Simulation summary

Compound; Space group; Case; Theory; Remark; Result
Si(100)-(2×1)-H with singly H-terminated dimer atoms; -; reaction Si-H* + Sb(OEt)3 → Si-Sb(OEt)2* + EtOH (ligand exchange on a hydrogen-ended surface), 1.18 nm² cell; r2SCAN+rVV10; -; "zero-point energy correction to the activation energy from the adsorbed state -0.03 eV; ZPE(TS) − ZPE(separated reactants) -0.03 eV; ZPE correction to the adsorption energy of the unreacted adsorbed state 0.00 eV; ZPE(separated products) − ZPE(separated reactants) 0.09 eV"
α-quartz SiO2; P3221; Ge on Si's site next to interstitial Cu, in its lowest form at each charge; DD-r2SCAN; "the supercell may bias an open shell's anisotropy; not checked against measurements"; "lowest diagonal component of the elastic dipole tensor in its principal axes, for charge state +2 and a Fermi level at the valence band edge (positive if it swells the crystal) -2.4 eV; elastic dipole P_mid (intermediate eigenvalue, positive for outward expansion of the crystal), charge +2, E_F = VBM -0.6 eV; highest elastic dipole principal value for the defect with charge +2, Fermi level at the top of the valence band (expansion positive) 4.6 eV"
SiO2/Si(001) at 1.5% biaxial tensile strain; -; "Si atom (bonded to 2 O at 1.62 to 1.66 Å and 2 Si at 2.37 to 2.42 Å; 3.8 Å from the defect's centre; 2.1 Å into the Si from the interface) at a Si vacancy (charge -1; spin moment 1 μB; 2.1 Å into the Si from the interface) in a stack"; PBEsol ΔSCF on HSE06 geometries; "atoms' shifts narrowly missed their lab check; one small model of the interface; atoms move off their sites; the frozen core made Si's shifts 12% too large in test molecules"; "Si 2p ΔBE (initial-state part, ref. mean BE inside the Si without the defect) 0.51 eV; contribution of final-state effects to ΔE_B(Si 2p), measured from the mean E_B inside the Si without the defect 0.60 eV"
gaseous PbF3; -; name: lead trifluoride; binary-encounter-Bethe (BEB) theory on G0W0 levels//ωB97X-D3(BJ); "not checked against measurements; too low, as an outer core shell is left out"; "Maxwell-averaged electron ionisation rate coefficient ⟨σv⟩ at T_e = 2 eV 4.1e-17 m³/s; Maxwell-averaged electron ionisation rate coefficient ⟨σv⟩ at T_e = 3 eV 5.5e-16 m³/s; Maxwell-averaged electron ionisation rate coefficient ⟨σv⟩ at T_e = 5 eV 5.3e-15 m³/s; Maxwell-averaged electron ionisation rate coefficient ⟨σv⟩ at T_e = 10 eV 3.6e-14 m³/s"
rhodium aluminide; Pm-3m; vacancy-mediated migration of niobium, on Al's site, paired with a vacancy of Al, rich limits set by the pure elements or spontaneous vacancies, ignoring other compounds; r2SCAN; "this method missed its lab check; diffusion in real samples may be far faster"; "activation energy for diffusion including vacancy formation in the rhodium-rich limit 2.84 eV; activation energy for diffusion including vacancy formation in the aluminum-rich limit 4.62 eV"
amorphous In-Ga oxide (In:Ga = 1:5); -; "O atom (bonded to 1 In and 2 Ga; 3.20 Å from the defect) at an O vacancy holding one H (charge +1; as H on metal; the missing O was bonded to 1 In and 2 Ga; nearest metals Ga at 1.6 Å, Ga at 2.0 Å, In at 2.5 Å, Ga at 3.3 Å and Ga at 3.6 Å)"; LAK on r2SCAN geometries; "such values missed their lab check; a learned potential made the glass"; ¹⁷O C_Q 4.00 MHz
As-substituted ZnO (P63mc, Zn-site dopant fraction 1.39%, dopant density 5.9×10²⁰ cm⁻³); -; periodic array of neutral dopants, at the undoped r2SCAN lattice, site symmetry m, no spin-orbit coupling; r2SCAN; "not checked against measurements; another form is close in energy, and other methods may prefer it"; "dopant-induced shift of the lowest CBM sublevel -0.988 eV; spectral weight of the lowest level of the split conduction band edge 14 %; change in energy on doping of the second-lowest level arising from the conduction band edge splitting 0.154 eV; spectral weight of the first excited sublevel of the split conduction band minimum (CBM) 84 %"
H interstitial in amorphous In-W-Zn-O (In:W:Zn = 3:1:2); -; charge -1, with H bonded to In at 1.73 Å, and 2.46 Å from the nearest O; r2SCAN; "a learned potential made the glass; this method's wavenumbers just missed their lab check"; "highest harmonic wavenumber of H 1796 1/cm; Bader charge on H -0.39 e"
ruthenium; P63/mmc; vacancy-trapped argon, Ar next to 12 Ru; r2SCAN+rVV10 on rescaled r2SCAN geometries; "not checked against measurements; the small cell strains the interstitial, raising its energy"; "binding energy E_b between the vacancy and the Ar interstitial (zero-point vibrations omitted, positive if binding is favourable) 8.23 eV; trapping energy of interstitial argon at the vacancy (positive if trapping is favourable, including r2SCAN zero-point energy) 8.28 eV"
am-InGaZnO4; -; "O atom (bonded to 2 In and 1 Ga; 3.43 Å from the defect) at an O vacancy with one H 4.1 Å away (charge -1; as H on metal; the missing O was bonded to 2 Ga and 1 Zn; the metals nearest to the vacant site are In at 2.0 Å, In at 2.1 Å, In at 2.4 Å, Ga at 2.8 Å and Ga at 3.5 Å)"; LAK on r2SCAN geometries; "such values missed their lab check; a learned potential made the glass; it may ionize in a larger cell; metals trap two of the electrons, and in HSE06 such forms are almost never as stable as charge +1"; ¹⁷O C_Q 5.12 MHz
In-Zn-O in the amorphous phase (In:Zn at. ratio 5:1); -; O atom (bonded to 2 In and 2 Zn at 1.91 to 2.34 Å), defect-free, quenched sample 5; r2SCAN with semicore states; "such values missed their lab check; a learned potential made the glass"; ¹⁷O C_Q 1.13 MHz
Cl2 on GaN(0001), top Ga atoms three-quarters NH2-terminated and one-quarter NH3-terminated; -; coverage 0.95 per nm², intact; r2SCAN+rVV10; the slab has an unscreened polarization field; "shortest interfacial Cl-N bond, adsorbate Cl to substrate N 2.20 Å; N-H(surf)···Cl hydrogen bond length (shortest, H···Cl) 2.15 Å; largest Cl-Cl bond length change, adsorbed minus free molecule 0.210 Å"
cleavage of the Si–N bond of the silicon nitride cluster model SiF3-NHSiH3 by HF in aqueous solution; -; 6 further explicit waters, etchant at 1 mol/L, associative path; ωB97M-V/SMD//B3LYP-D4; this method missed its lab check; "relative electronic energy of the pre-reactive complex (separated reactants set to zero) -22.4 kJ mol⁻¹; ΔE_elec of TS1 (Si–F formation, H transfer) vs. separated reactants -23.7 kJ mol⁻¹; electronic energy of the first intermediate (adduct) relative to the separated reactants -84.1 kJ mol⁻¹; electronic energy of the second saddle point (H transfer) relative to the separated-reactant asymptote -59.4 kJ mol⁻¹; relative electronic energy of the second intermediate (adduct, separated reactants set to zero) -92.2 kJ mol⁻¹; E_el(TS3, Si–O forming) − E_el(separated reactants) -71.3 kJ mol⁻¹"
aqueous cleavage of the Si-N bond of Si(OPO(OH)2)(OH)2-NHSiH3 (a cluster model of nitride in phosphoric acid) by two HF; -; 3 further explicit waters, etchant at 1 mol/L, its parts already together, associative path; PBE0-D3(BJ)/SMD//B3LYP-D4; this method missed its lab check; "G(reactant complex) − G(separated reactants) at 25 °C -16.0 kJ mol⁻¹; ΔG‡(TS1) vs. separated reactants (Si–F formation, 25 °C) 25.6 kJ mol⁻¹; relative Gibbs energy of intermediate 1 (adduct, 25 °C, separated reactants = 0) -4.7 kJ mol⁻¹; TS2 free energy referenced to the free reactants (H-transfer step, T = 25 °C) -0.2 kJ mol⁻¹; ΔG of the second intermediate vs. separated reactants (adduct, 25 °C) -45.7 kJ mol⁻¹; free energy of the third transition state (Si-N bond breaking) with respect to the isolated reactants at 25 °C -22.7 kJ mol⁻¹"
gas-phase reaction AlMe2(GeH3) → AlMe2 + GeH3; -; -; a collision-limit estimate on PBE0-D3(BJ); not checked against measurements; "log10 of the upper limit to the high-pressure-limit rate constant (s⁻¹) at 200 °C -13.7; log10 of the upper limit to the high-pressure-limit rate constant (s⁻¹) at 300 °C -8.3; log10 of the upper limit to the high-pressure-limit rate constant (s⁻¹) at 400 °C -4.5"
gaseous SeBr; -; name: selenium monobromide; binary-encounter-Bethe (BEB) theory on Hartree-Fock orbitals with an ωB97M-V threshold; this method missed its lab check; maximum total electron-impact ionization cross section 8.09 Å²
Si dangling bond (backed by three C) with added SH near the interface of nitrided SiO2 on the polar faces of 4H-SiC; -; 0.7 Å into the 4H-SiC from interface 1, the Si face, (0001), of 4H-SiC against nitrided SiO2; r2SCAN; "one site in one model; the site was built around H, so may be tight; a lower structure may be missing; its depth differs with its charge; not checked against measurements"; "energy released on binding a free SH radical (positive if bound), charge 0 throughout 3.30 eV; binding energy (positive if bound) relative to a free SH radical (Fermi level at the VBM of 4H-SiC) 2.23 eV; binding energy (positive if bound) relative to a free SH radical (Fermi level at mid-gap of 4H-SiC) 3.30 eV; binding energy (positive if bound) relative to a free SH radical (Fermi level at the CBM of 4H-SiC) 3.14 eV"
alpha-alumina; R-3c; aluminum-site osmium, charge -2, spin 1/2, about C1 symmetry, nucleus: O with 3 Al at 1.75 to 1.86 Å and 1 Os at 2.28 Å, 2.28 Å from the atom with the most spin; PBEsol on HSE06 geometries; this charge is never the stable one; "¹⁷O hyperfine coupling (A_xx + A_yy + A_zz)/3 -118 MHz; axial component of the ¹⁷O hyperfine tensor, (A∥ − A_iso)/2 -12.1 MHz; e²qQ/h for ¹⁷O 1.97 MHz; integrated spin magnetization in the atom's Voronoi volume 0.093 electrons"
gaseous TaF4(SMe); -; name: tetrafluoro(methanethiolato)tantalum; CCSD(T)//ωB97X-D3(BJ); not checked against measurements; "IP_vert 10.33 eV; adiabatic IE 9.36 eV; electron affinity at the fixed neutral geometry 0.86 eV; adiabatic electron affinity 1.40 eV; anion vertical electron detachment energy (VEDE) 1.90 eV"
interstitial C near the interface of amorphous HfO2 on amorphous InGaZn4O7; -; 4.5 Å into the amorphous InGaZn4O7 from interface 2, bonded to 3 O at charge +4, bonded to 1 Ga + 2 O at charge +2, Fermi level at the VBM of amorphous InGaZn4O7, against graphite; r2SCAN; "one site in one model; not converged with the cell's size; not checked against measurements"; "E_form(q = +4) -4.12 eV; E_form(q = +2) -1.68 eV"
InGaZnO4 (R3m) with V on 11.1% of the In sites (1.4×10²¹ cm⁻³); -; crystal with Ga and Zn in separate layers, periodic array of neutral dopants, at the undoped r2SCAN lattice, site symmetry m, no spin-orbit coupling; r2SCAN; "not checked against measurements; another form is close in energy, and other methods may prefer it; the relaxation didn't fully converge"; "ΔE_VBM (doped minus undoped, host cores aligned) -0.002 eV; retained spectral weight at the valence band maximum (VBM) 99 %; V-projected weight of the valence-band edge 0.1 %; energy of the minority-spin valence band edge relative to the majority-spin edge 0.002 eV; shift of the conduction band minimum on doping, referenced to the host atomic cores 0.110 eV; unfolded weight at the conduction band edge E_c 95 %"
aluminum nitride; -; aluminum-site chromium, charge -1, spin 2, about C3v symmetry, nucleus: Al with 4 N at 1.88 to 1.90 Å, 5.36 Å from the atom with the most spin, mean of 6 alike; r2SCAN on HSE06 geometries; -; "²⁷Al nuclear quadrupole coupling constant (NQCC) 1.93 MHz; integrated spin magnetization in the atom's Voronoi volume 0.001 electrons"
HfS2 bilayer with antiparallel layers shifting laterally from AbC AcB to AbC BaC stacking order; -; at +2% biaxial strain, sites lettered from the bottom, anions in capitals; optB86b-vdW; not checked against measurements; τ_max for interlayer sliding 247 MPa
2D α-In2Se3-like GaInSSe2 with the bottom-to-top atomic sequence Se-Ga-S-In-Se; -; relaxed from a polar start, fourfold metal below and sixfold above; r2SCAN+rVV10; not checked against measurements; "thickness between the outermost atomic planes 6.28 Å; z of the middle anion minus the mean metal z 0.286 Å; out-of-plane 2D polarisation (positive upwards) -13.71 pC/m; electrostatic potential jump across the slab, top minus bottom vacuum -1.548 V"
amorphous Ga-Zn oxide (Ga:Zn = 1:2); -; "O atom (bonded to 4 Zn; 3.80 Å from the defect) at interstitial H (charge -1; as a hydroxyl; nearest metals Zn at 2.4 Å, Zn at 2.5 Å, Zn at 2.6 Å, Zn at 2.6 Å and Ga at 3.2 Å)"; LAK on r2SCAN geometries; "such values missed their lab check; a learned potential made the glass; metals trap two of the electrons, and in HSE06 such forms are almost never as stable as charge +1; includes a lasting rearrangement of the glass"; ¹⁷O C_Q 3.90 MHz
anatase TiO2 (I41/amd) with Ce/(Ce+Ti) = 6.25% (1.8×10²¹ cm⁻³); -; periodic array of neutral dopants, at the undoped r2SCAN lattice, no spin-orbit coupling; TASK on r2SCAN geometries; not checked against measurements; "ΔE_VBM (doped minus undoped, host cores aligned) -0.018 eV; retained spectral weight at the valence band maximum (VBM) 91 %; Ce-projected weight of the valence-band edge 3.1 %; shift of the conduction band minimum on doping, referenced to the host atomic cores 0.044 eV; unfolded weight at the conduction band edge E_c 84 %; projection of the CBM state onto Ce 0.2 %"
bare tetragonal SrTiO3(001), TiO2-ended; -; ordered monolayer of the thiol C4H10S (R-SH → RS* + H*, R = butyl, H* on a surface anion), 4.95 molecules per nm², 3 per cell; rev-vdW-DF2; "not checked against measurements; protons moved, so the layer isn't quite the equation's product"; "monolayer formation energy per molecule from the uncoated substrate and the vapor (negative values favorable) -1.32 eV; reaction energy per unit area relative to the uncoated surface and gas-phase molecules (negative = favorable) -6.6 eV/nm²"
copper; Fm-3m; B adatom on the (100) surface, unreconstructed, with the step along [011], on the vicinal (9 -1 1) surface with terraces 11.4 Å wide, one B per 7.6 Å of step, with B at the step, bonded to 2 Cu of the step's foot, 2 Cu of the terrace and 1 Cu of the step's edge; PBEsol; converged only to about 0.04 eV; work function minus that of the bare surface 0.05 eV
aqueous-phase oxidative attack of H2O2 on the Ge–Ge bond of a GeH2(GeH3)-GeH3 cluster representing germanium; -; 6 further explicit waters, etchant at 1 mol/L, one-step oxidation; ωB97M-V/C-PCM//B3LYP-D4; this method missed its lab check; "G(reactant complex) − G(separated reactants) at 25 °C 42.0 kJ mol⁻¹; Gibbs energy barrier ΔG‡ from separated reactants, Ge-Ge and O-O rupture with 2 Ge-O bonds formed, 25 °C 184.8 kJ mol⁻¹; ΔG_PC relative to isolated reactants (T = 25 °C) -311.9 kJ mol⁻¹"
Ta2O5 in non-crystalline form; -; one triplet O2 molecule, at one cell's bottleneck, in a ring of 6 Ta and 6 O atoms, centred 1.22 Å from the nearest atom of the undisturbed glass, closest contact O to O 2.34 Å; transition-state theory on r2SCAN+rVV10; "not checked against measurements; a learned potential made the glass; bonds of the glass change; the search can miss sites where the gas takes an electron or reacts; uncertain by an order of magnitude or more; a real film may be far more permeable"; "decadic logarithm of the gas permeability coefficient in mol·m⁻¹·s⁻¹·Pa⁻¹ for that cell at infinite dilution and 25 °C -58.0; decadic logarithm of the gas permeability coefficient in mol·m⁻¹·s⁻¹·Pa⁻¹ for that cell at infinite dilution and 200 °C -42.3; decadic logarithm of the gas permeability coefficient in mol·m⁻¹·s⁻¹·Pa⁻¹ for that cell at infinite dilution and 400 °C -34.4"
monoclinic ZrO2; P21/c; Ge on Zr's site next to Ti on Zr's site, charge 0; r2SCAN; -; "atoms-in-molecules (AIM) charge of one zirconium atom 4.3 Å from the defect's center 2.66 e; atoms-in-molecules (AIM) charge of one zirconium atom 4.9 Å from the defect's center 2.67 e"
polar-oriented GaN with Si3N4 overlayers; -; "Si atom (bonded to 1 H at 1.48 Å and 4 N at 1.79 to 2.08 Å; bonded to the added H; 1.3 Å into the amorphous Si3N4 from the interface at the N face (000-1) of GaN) at interstitial H (charge -1; 1.0 Å into the amorphous Si3N4 from the interface at the N face (000-1) of GaN) in a stack"; HSE06 ΔSCF; "atoms' shifts narrowly missed their lab check; one small model of the interface; the frozen core made Si's shifts 12% too large in test molecules"; Si 2p core-level shift with respect to the mean binding energy in the interior of a-Si3N4 without the defect -0.39 eV